DFT results

O-precovered Ru(0001) (0.25 ML, hcp sites, 2×2), surface Ru atom (bonded to O and 9 Ru, and to N of the adsorbate; 1.1 Å below the adsorbate-free surface's top heavy atom; one of 2 alike) beside reacted NF3 (split into FN (on Ru) and 2 × F (on Ru)), surface coverage 0.99 nm⁻² by r2SCAN on r2SCAN+rVV10 geometries (remark: other products may be lower) → Bader charge of Ru (ground state) 0.41 e, Bader charge of Ru (with the core hole, counting its charge) 0.08 e
Ta-terminated rock-salt TaN(111) / Si-terminated fluorite CoSi2(111) junction, stack given from the bottom upwards, 13:9 matched surface cells, coherency strain up to 0.3%, azimuthal misorientation 14° between successive crystals' close-packed rows by RPBE (remark: the same calculation in r2SCAN missed its lab check; an idealized interface) → work of adhesion (between the lower TaN and the upper CoSi2) 3.41 J/m²
diamond cubic silicon (space group Fd-3m), point defect Mg_Si, charge +1, spin 3/2, about Td symmetry, nucleus: Si with 4 Si at 2.35 to 2.36 Å, 5.93 Å from the atom with the most spin, mean of 12 alike by r2SCAN on HSE06 geometries (remark: a mean over unlike nuclei or directions) → net spin on the atom (in its Voronoi cell) 0.035 electrons
a-InGaZnO4, Ga atom (neighbours O at 1.79, 1.83, 1.83 and 1.89 Å; nearest metal Ga at 3.08 Å; 3.79 Å from the defect) at interstitial H (charge +1; as a hydroxyl; nearest metals Ga at 2.4 Å, Zn at 2.5 Å, In at 2.7 Å, Ga at 2.8 Å and In at 3.1 Å) by LAK on r2SCAN geometries (remark: such values missed their lab check; a learned potential made the glass; the sign means little, as η is near 1) → quadrupole coupling C_Q of ⁷¹Ga -20.7 MHz, field-gradient asymmetry η 0.93